NH3 adsorbed on Al/Co-terminated CoAl(110) precovered with 6.6 AlCl per nm², 0.91 nm² cell
functional: rev-vdW-DF2
shortest bond from adsorbate N to surface Co: 2.06 Å
longest N-H bond length within the adsorbate: 1.03 Å